Computed values

Crystal  Case  Method  Remark  Result
HF attack on Si(OH)F$_2$-CH$_2$SiH$_3$ (a cluster representing SiC or SiCO) in water leading to Si–C cleavage  3 additional explicit water molecules, 1 M etchant, associative pathway, not the lowest path found  ωB97M-V/SMD//B3LYP-D4  this method missed its lab check  Gibbs energy barrier at 25 °C (largest rise from the reactants or any minimum reached first) 146.4 kJ/mol
acetic acid attack in water that cleaves the Si–O bond of a Si(OH)$_3$-OSi(OH)$_3$ cluster used to model SiO$_2$  associative pathway, 3 additional explicit waters, etchant concentration 1 mol/L  LC-ωPBE-D3(BJ)/SMD//B3LYP-D4  this method missed its lab check  Gibbs energy barrier at 25 °C (largest rise from the reactants or any minimum reached first) 77.2 kJ/mol; log10 of the Eyring rate per bond in s⁻¹ (25 °C, 1 mol/L of etchant) -0.7
H$_3$PO$_4$ attack on a GeF$_3$-OGe(OH)$_3$ cluster representing GeO$_2$ with Ge–O bond rupture in aqueous medium  3 additional explicit water molecules, 1 M etchant, associative pathway, not the lowest path found  ωB97M-V/C-PCM//B3LYP-D4  this method missed its lab check; rough, as a constrained structure stands in for a saddle  Gibbs energy barrier at 25 °C (largest rise from the reactants or any minimum reached first) 57.7 kJ/mol
aqueous Si-C bond breaking with water as the reactant (Si(OH)$_3$-CH$_2$SiH$_3$ cluster for SiC or SiCO)  1 further explicit water, in pure water, an alternative to the lowest path found, dissociative path  PBE0-D3(BJ)/SMD//B3LYP-D4  this method missed its lab check; rough, as a constrained structure stands in for a saddle  Gibbs energy barrier at 25 °C (largest rise from the reactants or any minimum reached first) 200.0 kJ/mol
H$_3$PO$_4$ attack on an Al(OH)F(H$_2$O)-OAl(OH)$_2$(H$_2$O) cluster representing Al$_2$O$_3$ with Al–O bond rupture in aqueous medium  plus 3 explicit H2O, etchant conc. 1 M, route beginning with attachment of the incoming group to the metal  ωB97M-V/SMD//B3LYP-D4  this method missed its lab check; the metal has fewer neighbors than in many solids, so may react far more easily than its film; the metal may hold too few waters; ωB97M-V's barriers on metals are below measured ones; forms with a further bridge, which can be much lower, were left out  Gibbs energy barrier at 25 °C (largest rise from the reactants or any minimum reached first) 46.1 kJ/mol; log10 of the Eyring rate per bond in s⁻¹ (25 °C, 1 mol/L of etchant) 4.7
aqueous cleavage of the Si-O bond of SiF-O at a corner of the cube Si8O12, whose other corners bear H (a cluster model of SiO2) by water  microsolvated by 3 additional waters, in pure water, associative channel, not the lowest located  PBE0-D3(BJ)/SMD//B3LYP-D4  this method missed its lab check  Gibbs energy barrier at 25 °C (largest rise from the reactants or any minimum reached first) 67.3 kJ/mol
H$_3$PO$_4$ attack on an InCl$_2$(H$_2$O)-NH$_2$ cluster representing InN with In–N bond rupture in aqueous medium  plus 3 explicit H2O, etchant conc. 1 M, route beginning with attachment of the incoming group to the metal  PBE0-D3(BJ)/SMD//B3LYP-D4  this method missed its lab check; the metal has fewer neighbors than in many solids, so may react far more easily than its film; the metal may hold too few waters; ωB97M-V's barriers on metals are below measured ones  Gibbs energy barrier at 25 °C (largest rise from the reactants or any minimum reached first) 62.9 kJ/mol; log10 of the Eyring rate per bond in s⁻¹ (25 °C, 1 mol/L of etchant) 1.8
the aqueous cleavage of the Si-N bond of Si(NH2)3-NHSi(CH3)3 (a cluster model of SiCN) by HF with H3O⁺  3 further explicit waters, etchant at 1 mol/L, its parts already together, associative path  LC-ωPBE-D3(BJ)/SMD//B3LYP-D4  this method missed its lab check; probably overstates the barrier, as another protonated group would leave first; ωB97M-V's Si-N barriers are far below those from measured etch rates  Gibbs energy barrier at 25 °C (largest rise from the reactants or any minimum reached first) 56.3 kJ/mol; log10 of the Eyring rate per bond in s⁻¹ (25 °C, 1 mol/L of preassociated etchant) 2.9
aqueous cleavage of the Ti-N bond of Ti(OH)3-NHTi(OH)3 (a cluster model of the oxidised surface of a nitride of Ti) by HF2⁻ with NH4⁺  3 extra explicit H2O, [preassociated etchant] = 1 M, via initial coordination of the entering group to the metal  ωB97M-V/SMD//B3LYP-D4  this method missed its lab check; the metal has fewer neighbors than in many solids, so may react far more easily than its film; the metal may hold too few waters; ωB97M-V's barriers on metals are below measured ones; forms with a further bridge, which can be much lower, were left out  Gibbs energy barrier at 25 °C (largest rise from the reactants or any minimum reached first) 28.4 kJ/mol; log10 of the Eyring rate per bond in s⁻¹ (25 °C, 1 mol/L of preassociated etchant) 7.8
the aqueous cleavage of the Si-O bond of Si(CH3)3-OSi(OH)3 (a cluster model of a silylated oxide or low-k film) by water (helped by H2PO4⁻)  3 further explicit waters, etchant at 1 mol/L, direct path with no adduct  r2SCAN-D4/SMD//B3LYP-D4  this method missed its lab check  Gibbs energy barrier at 25 °C (largest rise from the reactants or any minimum reached first) 109.1 kJ/mol; log10 of the Eyring rate per bond in s⁻¹ (25 °C, 1 mol/L of etchant) -6.3
HF attack on Si(OH)$_3$-CH$_2$SiH$_3$ (a cluster representing SiC or SiCO) in water leading to Si–C cleavage  1 further explicit water, etchant at 1 mol/L, an alternative to the lowest path found, direct path with no adduct  ωB97M-V/C-PCM//B3LYP-D4  this method missed its lab check  Gibbs energy barrier at 25 °C (largest rise from the reactants or any minimum reached first) 180.9 kJ/mol
cleavage of the Si–F bond in the SiH$_2$(SiH$_3$)–F cluster model of halogen-etched silicon by OH⁻ in aqueous solution  associative pathway, 3 additional explicit waters, etchant concentration 1 mol/L  PBE0-D3(BJ)/SMD//B3LYP-D4  this method missed its lab check; rough, as its top isn't a saddle  Gibbs energy barrier at 25 °C (largest rise from the reactants or any minimum reached first) 35.0 kJ/mol; log10 of the Eyring rate per bond in s⁻¹ (25 °C, 1 mol/L of etchant) 6.7
aqueous cleavage of the Si-O bond of SiF-O at a corner of the cage Si4O6, whose other corners bear H (a cluster model of SiO2) by HF2⁻  associative pathway, 3 additional explicit waters, etchant concentration 1 mol/L  ωB97M-V/C-PCM//B3LYP-D4  this method missed its lab check  Gibbs energy barrier at 25 °C (largest rise from the reactants or any minimum reached first) 38.6 kJ/mol; log10 of the Eyring rate per bond in s⁻¹ (25 °C, 1 mol/L of etchant) 6.0
the aqueous cleavage of the Si-Si bond of Si(SiH3)(PH2)(OH)-SiH3 (a cluster model of silicon with phosphorus) by HF  3 further explicit waters, etchant at 1 mol/L, an alternative to the lowest path found, associative path  PBE0-D3(BJ)/SMD//B3LYP-D4  this method missed its lab check  Gibbs energy barrier at 25 °C (largest rise from the reactants or any minimum reached first) 97.8 kJ/mol
aqueous oxidation of the Si-Si bond of SiH2-SiH2 in the ring SiH2(SiH2)5 (a cluster model of amorphous silicon) by HO2⁻  3 extra explicit H2O, [etchant] = 1 M, multistep oxidation, not the lowest path found  LC-ωPBE-D3(BJ)/SMD//B3LYP-D4  this method missed its lab check  Gibbs energy barrier at 25 °C (largest rise from the reactants or any minimum reached first) 85.1 kJ/mol
H$_3$O⁺-mediated Si–N hydrolysis in the SiN_x cluster model Si(NHSiH$_3$)(NH$_2$)$_2$-NHSiH$_3$ in aqueous acid  associative pathway, 3 additional explicit waters, etchant concentration 1 mol/L  PBE0-D3(BJ)/SMD//B3LYP-D4  this method missed its lab check; probably overstates the barrier, as another protonated group would leave first; ωB97M-V's Si-N barriers are far below those from measured etch rates  Gibbs energy barrier at 25 °C (largest rise from the reactants or any minimum reached first) 60.2 kJ/mol; log10 of the Eyring rate per bond in s⁻¹ (25 °C, 1 mol/L of etchant) 2.2
aqueous cleavage of the Si-C bond of SiF-CH2 at a corner of the cage Si4(CH2)6, whose other corners bear H (a cluster model of SiC) by HF2⁻  plus 3 explicit H2O, etchant conc. 1 M, proceeding directly with no adduct on a path other than the lowest found  ωB97M-V/C-PCM//B3LYP-D4  this method missed its lab check  Gibbs energy barrier at 25 °C (largest rise from the reactants or any minimum reached first) 172.6 kJ/mol
aqueous reaction between HF and Si(OH)$_3$-H that breaks the Si–H bond  associative pathway, 3 additional explicit waters, etchant concentration 1 mol/L  ωB97M-V/SMD//B3LYP-D4  this method missed its lab check  Gibbs energy barrier at 25 °C (largest rise from the reactants or any minimum reached first) 72.1 kJ/mol; log10 of the Eyring rate per bond in s⁻¹ (25 °C, 1 mol/L of etchant) 0.2; log10 of the second-order Eyring rate constant per bond in L mol⁻¹ s⁻¹ (25 °C, dilute limit) 0.2
Ta-O bond breaking by HF(aq) plus H$_3$O⁺(aq) in Ta$_2$O$_5$ modeled as a TaO(OH)$_2$-OTaO(OH)$_2$ cluster  alternative to the lowest reaction path found, bond from metal to entering group formed first, 3 extra explicit waters, c(etchant) = 1 mol/L, etchant fragments already together  LC-ωPBE-D3(BJ)/SMD//B3LYP-D4  this method missed its lab check; the metal has fewer neighbors than in many solids, so may react far more easily than its film; the metal may hold too few waters; ωB97M-V's barriers on metals are below measured ones; forms with a further bridge, which can be much lower, were left out  Gibbs energy barrier at 25 °C (largest rise from the reactants or any minimum reached first) 75.9 kJ/mol
aqueous reaction of water with Si(OH)$_3$-NHSiH$_3$ (a model cluster for silicon nitride) that breaks the Si–N bond with the help of H$_2$PO$_4$⁻  associative pathway, 3 additional explicit waters, etchant concentration 1 mol/L  LC-ωPBE-D3(BJ)/SMD//B3LYP-D4  this method missed its lab check; ωB97M-V's Si-N barriers are far below those from measured etch rates  Gibbs energy barrier at 25 °C (largest rise from the reactants or any minimum reached first) 53.7 kJ/mol; log10 of the Eyring rate per bond in s⁻¹ (25 °C, 1 mol/L of etchant) 3.4
HF attack on a GaCl$_2$(H$_2$O)-NH$_2$ cluster representing GaN with Ga–N bond rupture in aqueous medium  plus 3 explicit H2O, etchant conc. 1 M, route beginning with attachment of the incoming group to the metal  ωB97M-V/SMD//B3LYP-D4  this method missed its lab check; the metal has fewer neighbors than in many solids, so may react far more easily than its film; the metal may hold too few waters; ωB97M-V's barriers on metals are below measured ones  Gibbs energy barrier at 25 °C (largest rise from the reactants or any minimum reached first) 48.0 kJ/mol; log10 of the Eyring rate per bond in s⁻¹ (25 °C, 1 mol/L of etchant) 4.4
cleavage of the Si–O bond in the borosilicate glass model cluster SiF$_3$-OB(OH)$_2$ by aqueous HF  associative pathway, 3 additional explicit waters, etchant concentration 1 mol/L  ωB97M-V/SMD//B3LYP-D4  this method missed its lab check  Gibbs energy barrier at 25 °C (largest rise from the reactants or any minimum reached first) 29.7 kJ/mol; log10 of the Eyring rate per bond in s⁻¹ (25 °C, 1 mol/L of etchant) 7.6; log10 of the second-order Eyring rate constant per bond in L mol⁻¹ s⁻¹ (25 °C, dilute limit) 7.6
Si-N bond breaking by HF(aq) plus H$_3$O⁺(aq) in SiCN modeled as a Si(CH$_3$)(NH$_2$)$_2$-NHSiH$_3$ cluster  associative mechanism, 3 additional explicit waters, preformed etchant complex at 1 mol/L  PBE0-D3(BJ)/SMD//B3LYP-D4  this method missed its lab check; probably overstates the barrier, as another protonated group would leave first; another path, with a much lower barrier, may be taken instead; ωB97M-V's Si-N barriers are far below those from measured etch rates  Gibbs energy barrier at 25 °C (largest rise from the reactants or any minimum reached first) 43.5 kJ/mol; log10 of the Eyring rate per bond in s⁻¹ (25 °C, 1 mol/L of preassociated etchant) 5.2
the aqueous cleavage of the Si-O bond of Si(OH)2-O in the ring Si(OH)2O(SiH2O) (a cluster model of strained SiO2) by water (helped by H3PO4)  3 further explicit waters, etchant at 1 mol/L, associative path  ωB97M-V/C-PCM//B3LYP-D4  this method missed its lab check  Gibbs energy barrier at 25 °C (largest rise from the reactants or any minimum reached first) 29.5 kJ/mol; log10 of the Eyring rate per bond in s⁻¹ (25 °C, 1 mol/L of etchant) 7.6